Simulation summary

Compound, Space group, Theory, Volume per atom [Å³ per atom]
LaSeO, #139, PBEsol, 21.6